DFT results

1. barium calcium palladium silicide (BaCaPdSi3) (#69): r²SCAN plasma frequency 2.60 eV, rms Fermi velocity 3.72 ×10⁵ m/s, resistivity times mean free path 31.1 ×10⁻¹⁶ Ω m², lowest plasma frequency 1.47 eV, highest plasma frequency 3.34 eV, resistivity times mean free path along best axis 19.7 ×10⁻¹⁶ Ω m²
2. lanthanum titanium rhodium silicide (La2TiRh4Si3) (#115): r²SCAN plasma frequency 2.97 eV, rms Fermi velocity 3.47 ×10⁵ m/s, resistivity times mean free path 20.2 ×10⁻¹⁶ Ω m², lowest plasma frequency 1.79 eV, highest plasma frequency 3.41 eV, resistivity times mean free path along best axis 15.4 ×10⁻¹⁶ Ω m²
3. Li3Pu2ZrS6 (C2/m): r²SCAN plasma frequency 0.65 eV, rms Fermi velocity 0.96 ×10⁵ m/s, resistivity times mean free path 139 ×10⁻¹⁶ Ω m², lowest plasma frequency 0.44 eV, highest plasma frequency 0.74 eV, resistivity times mean free path along best axis 110 ×10⁻¹⁶ Ω m²
4. mercury uranium fluoride (Hg3UF6) (#162): r²SCAN+rVV10 plasma frequency 5.63 eV, rms Fermi velocity 16.2 ×10⁵ m/s, resistivity times mean free path 25.1 ×10⁻¹⁶ Ω m², lowest plasma frequency 0.05 eV, highest plasma frequency 6.90 eV, resistivity times mean free path along best axis 16.7 ×10⁻¹⁶ Ω m²
5. intermetallic Mg4AgAl (#97): r²SCAN plasma frequency 6.24 eV, rms Fermi velocity 8.85 ×10⁵ m/s, resistivity times mean free path 11.9 ×10⁻¹⁶ Ω m², lowest plasma frequency 5.86 eV, highest plasma frequency 6.42 eV, resistivity times mean free path along best axis 11.1 ×10⁻¹⁶ Ω m²
6. Sr7Sn3O2 (Cmmm): r²SCAN plasma frequency 1.48 eV, rms Fermi velocity 2.59 ×10⁵ m/s, resistivity times mean free path 68.3 ×10⁻¹⁶ Ω m², lowest plasma frequency 1.21 eV, highest plasma frequency 1.81 eV, resistivity times mean free path along best axis 43.7 ×10⁻¹⁶ Ω m²
7. SrPt3Ge (P4/nmm): r²SCAN plasma frequency 3.16 eV, rms Fermi velocity 5.15 ×10⁵ m/s, resistivity times mean free path 27.9 ×10⁻¹⁶ Ω m², lowest plasma frequency 2.73 eV, highest plasma frequency 3.88 eV, resistivity times mean free path along best axis 19.5 ×10⁻¹⁶ Ω m²
8. intermetallic La6In2Ga (#189): r²SCAN plasma frequency 1.91 eV, rms Fermi velocity 2.37 ×10⁵ m/s, resistivity times mean free path 34.9 ×10⁻¹⁶ Ω m², lowest plasma frequency 1.54 eV, highest plasma frequency 2.49 eV, resistivity times mean free path along best axis 21.1 ×10⁻¹⁶ Ω m²
9. platinum ruthenium oxide (PtRuO4) (#65): r²SCAN plasma frequency 0.34 eV, rms Fermi velocity 1.15 ×10⁵ m/s, resistivity times mean free path 527 ×10⁻¹⁶ Ω m², lowest plasma frequency 0.30 eV, highest plasma frequency 0.36 eV, resistivity times mean free path along best axis 465 ×10⁻¹⁶ Ω m²
10. Sr2Cu3Si2 (C2/m): r²SCAN plasma frequency 3.89 eV, rms Fermi velocity 5.11 ×10⁵ m/s, resistivity times mean free path 17.9 ×10⁻¹⁶ Ω m², lowest plasma frequency 2.86 eV, highest plasma frequency 4.99 eV, resistivity times mean free path along best axis 11.9 ×10⁻¹⁶ Ω m²
11. Ga2Ir2MnTi2Mg (#115): r²SCAN plasma frequency 0.41 eV, rms Fermi velocity 1.18 ×10⁵ m/s, resistivity times mean free path 380 ×10⁻¹⁶ Ω m², lowest plasma frequency 0.21 eV, highest plasma frequency 0.48 eV, resistivity times mean free path along best axis 287 ×10⁻¹⁶ Ω m²
12. intermetallic Mn2FeRh9 (#123): r²SCAN plasma frequency 4.26 eV, rms Fermi velocity 3.22 ×10⁵ m/s, resistivity times mean free path 9.61 ×10⁻¹⁶ Ω m², lowest plasma frequency 3.41 eV, highest plasma frequency 4.63 eV, resistivity times mean free path along best axis 8.33 ×10⁻¹⁶ Ω m²